Simulation summary

Calculations on the NH<sub>2</sub> adsorption complex on clean Ru(10-10) (1.09 intact molecules per nm²) with rev-vdW-DF2 (remark: the same calculation in r2SCAN+rVV10 missed its lab check) yield an adsorption energy (negative if bound) of -3.69 eV.